Calculated properties

According to r2SCAN, Sb substituting for Si at the coincidence interface of Si-terminated CoSi2(111) with Ti(0001) (most stable site, one solute atom per 0.86 nm², matched at 7:12 surface cells, rotated by 10.9°, Ti strained by -2.2% and -2.2%) (remark: an idealized interface, with no sites tried inside the Ti; the partner has distorted; the host has moments that may be an artifact; the interface was relaxed in a higher electronic state) has a shortest Sb-Co distance from the solute of 2.46 angstrom, a shortest Sb-Ti distance from the solute of 2.66 angstrom, a shortest Sb-Si distance from the solute of 3.00 angstrom, a q_Bader of the Sb solute of -0.77 e and an atomic volume of the Sb solute (Voronoi) of 15.6 Å³.